crystal; symmetry; system; method; remark; Fermi contact hyperfine coupling of ¹⁷⁵Lu [MHz]; anisotropic ¹⁷⁵Lu hyperfine constant b (A∥ = a + 2b) [MHz]
monoclinic HfO2; P21/c; Lu on Hf's site next to Zr on Hf's site, charge 0, spin 1/2, about C1 symmetry, nucleus: Lu with 7 O at 2.14 to 2.33 Å, part of the defect, 2.25 Å from the atom with the most spin; HSE06; the isotropic part lacks core polarization; -32.5; -1.05